In4HfO8 (C2/m) by DFT (LDA) → formation enthalpy -2.3 eV atom⁻¹
ordered Nb2Mo0.5W0.5CN2 (Cm) by TM → formation enthalpy -0.8 eV atom⁻¹
Mg4STe2Se (Pm) by DFT (r2SCAN) → formation enthalpy -1.3 eV atom⁻¹
Mo3Cu (Cmmm) by PET-OMAD-S (machine-learned potential) → formation enthalpy 0.1 eV atom⁻¹
ordered MgSe0.5Te0.5 (P4/mmm) by RPA@r2SCAN → formation enthalpy -1.2 eV atom⁻¹
Se2F (C2/m) by DFT (LDA) → formation enthalpy -0.7 eV atom⁻¹
MgGa2Se2STe (P1) by DFT-PBEsol → formation enthalpy -0.7 eV atom⁻¹
Mg3Zr2TiN6 (C2/m) by DFT-PBEsol → formation enthalpy -1.5 eV atom⁻¹
barium stannate (R-3c) by DFT-PBEsol → formation enthalpy -2.3 eV atom⁻¹
lanthanum hafnate (C2/m) by hybrid DFT (HSE06) → formation enthalpy -3.5 eV atom⁻¹
ordered RbIn0.5Ga0.5S2 (P2/m) by DFT (r2SCAN) → formation enthalpy -1.0 eV atom⁻¹
SnGe8C (R3m) by DFT (r2SCAN) → formation enthalpy 0.3 eV atom⁻¹
MgV4AlC2 (P-6m2) by vdW-DF-C09 → formation enthalpy -0.4 eV atom⁻¹
AgPt3Cu2Al2 (Fmmm) by DFT (r2SCAN) → formation enthalpy -0.6 eV atom⁻¹
KSrNb2O6 (P4/mmm) by WC → formation enthalpy -3.0 eV atom⁻¹
calcium nitride fluoride (R-3m) by DFT (r2SCAN) → formation enthalpy -2.3 eV atom⁻¹
Ru3PtNi2 (P3m1) by PET-OMat-S (machine-learned potential) → formation enthalpy 0.1 eV atom⁻¹
GaPbO3 (P-31m) by DFT (r2SCAN) → formation enthalpy -1.4 eV atom⁻¹
IrWO5 (I4mm) by OFR2 → formation enthalpy -1.2 eV atom⁻¹
TaW5Ti2 (I4/mmm) by SCAN+rVV10 → formation enthalpy 0.0 eV atom⁻¹
MgAgZn (Imma) by DFT (LDA) → formation enthalpy -0.2 eV atom⁻¹
Hf4GaC2Se (P-6m2) by DFT-PBEsol → formation enthalpy -1.0 eV atom⁻¹
BaCoIn3 (Pm-3m) by hybrid DFT (HSE06) → formation enthalpy -0.2 eV atom⁻¹
RhIr7 (Fm-3m) by PET-OMat-S (machine-learned potential) → formation enthalpy 0.0 eV atom⁻¹
Mg2SnO4 (Cmc21) by MACE-MPA-0+D3(BJ) (machine-learned potential) → formation enthalpy -2.4 eV atom⁻¹
V4NiGaC2 (P-6m2) by hybrid DFT (HSE06) → formation enthalpy -0.5 eV atom⁻¹
Au2ZnSnS3Se (P1) by PET-MAD-S 1.6 (machine-learned potential) → formation enthalpy -0.3 eV atom⁻¹
LaYCN2O2 (P3m1) by WC → formation enthalpy -2.2 eV atom⁻¹
Cu2In2SO3 (Cm) by MACE-MPA-0+D3(BJ) (machine-learned potential) (remark: doubtful: the cells may differ in a second way, such as a distortion that only some of them made, so their differences needn't come from the stated change) → formation enthalpy -1.0 eV atom⁻¹
CuSnAsSe (R3m) by DFT (r2SCAN) → formation enthalpy -0.2 eV atom⁻¹
ScRuNiAl (F-43m) by hybrid DFT (HSE06) → formation enthalpy -0.8 eV atom⁻¹
NiRhCu8 (P2/m) by PET-OMat-S (machine-learned potential) → formation enthalpy 0.0 eV atom⁻¹